r²SCAN run on interstitial O at the metastable form of the coincidence interface of Si-terminated NiSi2(111) with N-terminated TiN(111), one solute atom per 0.88 nm², matched at 7:12 surface cells, rotated by 10.9°, TiN strained by -2.8% and -2.8% (remark: not checked against measurements; an idealized interface, with no sites tried inside the TiN; the clean interface may be only metastable) finished: segregation energy from an interstitial site in bulk NiSi2 (negative if bound) (most stable site) = -1.59 eV
RPBE run on interstitial H at the Σ3 (111)[1-10] symmetric tilt grain boundary in fluorite NiSi2, one solute per 0.88 nm² of boundary area (remark: not checked against measurements) finished: segregation energy from an interstitial site in bulk NiSi2 (negative if bound) (most stable site) = -1.37 eV
r²SCAN run on interstitial O at the Si-terminated NiSi2(111)/Si-terminated 3C-SiC(111) coincidence interface, Γ = 1/1.13 atoms/nm², 9:13 interface supercell, twisted by 13.9°, SiC lattice strained 2.9% and 2.9% (remark: not checked against measurements; an idealized interface, with no sites tried inside the SiC) finished: segregation energy from an interstitial site in bulk NiSi2 (negative if bound) (most stable site) = -2.30 eV